[PBEsol, harmonic] GaLiF3 (P-1): minimum PBEsol ω_opt at Γ (< 0 if imaginary) = 65 cm-1, ω_max(Γ) (PBEsol, no NAC) = 586 cm-1, min ω_ph(q) over cell-doubling q (PBEsol, < 0 if imaginary) = 24 cm-1, most negative imaginary-mode wavenumber calculated with the PBEsol functional (0 if none) = 0 cm-1, maximum lattice vibrational frequency at the PBEsol level = 619 cm-1, average phonon frequency (PBEsol) = 277 cm-1
[DFT-PBEsol] PtSr2H4 (I4/mmm): lowest principal resistivity ρ_min at 300 K (phonon scattering only) = 25.20 uOhm cm, ρ_max/ρ_min over crystal directions = 2.08, electron-phonon resistivity at 77 K in the Ziman approximation = 4.13 uOhm cm, phonon-limited temperature coefficient of resistivity α (300 K) = 0.468 % per K, Drude transport lifetime τ_tr at T = 300 K = 20.1 fs, Drude plasma frequency ω_p from PBEsol = 2.83 eV
[DFT-r2SCAN] In2C3N6 (R-3c): static dielectric constant κ = 8.9
[anisotropic Eliashberg theory in PBEsol] Rh4MgY (F-43m): T_c (aniso. Eliashberg) = 1.4 K
[r²SCAN+rVV10] Mn2MgSb2 (P-3m1): maximum eigenvalue of the hole effective-mass tensor = 1.73 m₀, energy separation between the highest and second-highest valence bands at the VBM k-point = 0.14 eV, minimum energy separation to the next conduction band for states near the CBM = 0.45 eV, minimum splitting between the top two valence bands near the VBM = 0.00 eV
[DD-r²SCANH with spin-orbit coupling] Sr3O5 (C2/m): calculated E_gap = 6.49 eV
[DFT-r2SCAN] AuPdNb3 (I4mm): r2SCAN resistivity of a square wire of width 8 nm at 300 K = 31.0 uOhm cm
[r²SCAN+rVV10] CrSeCl (Pmma): cell volume per atom = 21.1 Å³/atom
[a calculation of effective masses (r²SCAN on HSE06's structure, without spin-orbit coupling)] Cd2SiO4 (I-4): average effective mass of holes = 3.20 m₀, m*_DOS,e = 0.39 m₀, electron effective mass in the lightest direction = 0.38 m₀, electron effective mass in the heaviest direction = 0.41 m₀, energy separation to the next conduction band at the CBM = 4.44 eV, valence-band DOS effective mass = 6.72 m₀
[r²SCAN, from the optical spectrum] PdCaSb (Pnma): plasma frequency ω_p of the free electrons = 3.79 eV
[DFT-PBEsol] ReHf3 (Immm): net spin moment = 0.00 μB per atom
[DFT-r2SCAN] Mo2AlTlO8 (P-3): cell volume per atom = 16.3 Å³/atom